Calculated properties

formula; symmetry; case; functional; remark; result
Nb4W3; -; (0001) film, about 13 Å thick ({111} on the underlying cubic axes), with V for the outermost W; r2SCAN; -; total magnetic moment per atom 0.28 Bohr magnetons per atom
orthorhombic Hf3ZrCo2; #26; (110) slab, 11.4 Å film; HSE06; doubtful: it includes the strain energy of another functional's geometry; surface energy σ 2.21 J/m^2